crystal, system, functional, remark, log10 of the forward rate constant in s⁻¹ (200 °C), log10 of the forward rate constant in s⁻¹ (300 °C), log10 of the forward rate constant in s⁻¹ (400 °C), "log10 of the backward rate constant in s⁻¹ (300 °C, per site at unit coverages)"
bond scission of adsorbed CH3O that gives HCHO* and H* on molybdenum (110), -, harmonic transition-state theory on rev-vdW-DF2, this method missed its lab check on barriers, 5.1, 6.4, 7.4, 3.5
formation of CH3CH2O* and H* from CH3CH2OH* on the Ru(0001) slab with EtCp preadsorbed at a surface density of 1.9 nm⁻², slab area 1.59 × 10⁻¹⁴ cm² per cell, harmonic transition-state theory on rev-vdW-DF2, this method missed its lab check on clean surfaces' barriers, 8.9, 9.6, 10.2, 2.1